Calculated properties

When monoclinic Sr2BiInO6 (P2_1/c) (at 600 K) is calculated with r2SCAN meta-GGA, the phonon frequency at 50% of cumulative κ_lat (grain size 100 nm) is 62 cm^-1 and the phonon frequency at 90% of cumulative κ_lat (grain size 100 nm) is 328 cm^-1.

When Li2BaMg(PO4)2 (P-3) (at 600 K) is calculated with r2SCAN meta-GGA, the phonon frequency at 50% of cumulative κ_lat (grain size 100 nm) is 69 cm^-1 and the phonon frequency at 90% of cumulative κ_lat (grain size 100 nm) is 393 cm^-1.

When monoclinic InTaO4 (C2/m) (at 600 K) is calculated with r2SCAN meta-GGA, the phonon frequency at 50% of cumulative κ_lat (grain size 100 nm) is 74 cm^-1 and the phonon frequency at 90% of cumulative κ_lat (grain size 100 nm) is 382 cm^-1.

When triclinic SrSbF7 (P-1) (at 300 K) is calculated with r2SCAN meta-GGA, the phonon frequency at 50% of cumulative κ_lat (grain size 100 nm) is 39 cm^-1 and the phonon frequency at 90% of cumulative κ_lat (grain size 100 nm) is 198 cm^-1.

We ran r2SCAN+rVV10 on hexagonal Na2Se2 (P6_3/mmc) (at 300 K) and found that its phonon frequency at 50% of cumulative κ_lat (grain size 100 nm) is 50 cm^-1 and its phonon frequency at 90% of cumulative κ_lat (grain size 100 nm) is 88 cm^-1.

When AgSnO(AsO4) (C2/c) (at 300 K) is calculated with r2SCAN meta-GGA, the phonon frequency at 50% of cumulative κ_lat (grain size 100 nm) is 74 cm^-1 and the phonon frequency at 90% of cumulative κ_lat (grain size 100 nm) is 284 cm^-1.

We ran r2SCAN+rVV10 on tetragonal Sr4BiAsO (I4mm) (at 600 K) and found that its phonon frequency at 50% of cumulative κ_lat (grain size 100 nm) is 48 cm^-1 and its phonon frequency at 90% of cumulative κ_lat (grain size 100 nm) is 326 cm^-1.

We ran r2SCAN meta-GGA on cubic Ca3LaP3 (P2_13) (at 300 K) and found that its phonon frequency at 50% of cumulative κ_lat (grain size 100 nm) is 55 cm^-1 and its phonon frequency at 90% of cumulative κ_lat (grain size 100 nm) is 200 cm^-1.

We ran r2SCAN meta-GGA on scheelite-type DyVO4 (at 300 K) and found that its phonon frequency at 50% of cumulative κ_lat (grain size 100 nm) is 83 cm^-1 and its phonon frequency at 90% of cumulative κ_lat (grain size 100 nm) is 293 cm^-1.

We ran r2SCAN+U on tetragonal spinel FeCr2O4 (at 600 K) and found that its phonon frequency at 50% of cumulative κ_lat (grain size 100 nm) is 103 cm^-1 and its phonon frequency at 90% of cumulative κ_lat (grain size 100 nm) is 312 cm^-1.

We ran r2SCAN+U on triclinic MnNbO3 (P-1) (at 600 K) and found that its phonon frequency at 50% of cumulative κ_lat (grain size 100 nm) is 84 cm^-1 and its phonon frequency at 90% of cumulative κ_lat (grain size 100 nm) is 295 cm^-1.

When SrMg2BiSb (P3m1) (at 600 K) is calculated with r2SCAN+rVV10, the phonon frequency at 50% of cumulative κ_lat (grain size 100 nm) is 50 cm^-1 and the phonon frequency at 90% of cumulative κ_lat (grain size 100 nm) is 91 cm^-1.

We ran r2SCAN meta-GGA on orthorhombic K2SnO3 (Pnma) (at 300 K) and found that its phonon frequency at 50% of cumulative κ_lat (grain size 100 nm) is 77 cm^-1 and its phonon frequency at 90% of cumulative κ_lat (grain size 100 nm) is 474 cm^-1.

We ran r2SCAN meta-GGA on layered perovskite K2ZnF4 (at 300 K) and found that its phonon frequency at 50% of cumulative κ_lat (grain size 100 nm) is 72 cm^-1 and its phonon frequency at 90% of cumulative κ_lat (grain size 100 nm) is 268 cm^-1.

We ran r2SCAN+U on orthorhombic ZnCrRhO4 (Imma) (at 300 K) and found that its phonon frequency at 50% of cumulative κ_lat (grain size 100 nm) is 111 cm^-1 and its phonon frequency at 90% of cumulative κ_lat (grain size 100 nm) is 255 cm^-1.

When monoclinic SrCuSbOSe2 (P2_1/m) (at 300 K) is calculated with r2SCAN meta-GGA, the phonon frequency at 50% of cumulative κ_lat (grain size 100 nm) is 40 cm^-1 and the phonon frequency at 90% of cumulative κ_lat (grain size 100 nm) is 120 cm^-1.